DFT results

## diamond cubic silicon, N_i, charge 0, Cs symmetry, local vibrational mode: the 2nd highest of 4
PBEsol at r²SCAN's lattice results
harmonic frequency calculated in the 64-atom host supercell with one k-point: 743 cm-1

## gas-phase reaction Sc(NEtMe)3 + H2O → Sc(NEtMe)2(OH) + HNEtMe
PBE0-D3(BJ)//ωB97M-V results
remark: not checked against measurements; the saddle lies below the separated products; the reactants first form a complex; the barrier from the reactants' complex may be much higher
enthalpy of activation at 298 K (one step, relative to separated reactants): -91.4 kJ/mol

## the reaction RhCl(CO)* → RhCl* + CO* on Rh(111) precovered with 6.0 N per nm², 1.01 nm² cell
rev-vdW-DF2 results
remark: this method puts whole depositions too far uphill; the layer has a lower arrangement that the search missed
reaction energy relative to isolated adsorbed species, without coadsorbate interactions: -0.06 eV

## α-Al2O3 (R-3c), As on Al's site, charge +1, spin 1/2, about C3 symmetry, nucleus: Al with 6 O at 1.83 to 1.98 Å, 3.53 Å from the atom with the most spin, mean of 3 alike
r²SCAN on HSE06 geometries results
remark: this charge is never the stable one; the isotropic part lacks core polarization
isotropic ²⁷Al HFCC: 1.22 MHz
²⁷Al anisotropic hyperfine constant b (A∥ = a + 2b): 0.74 MHz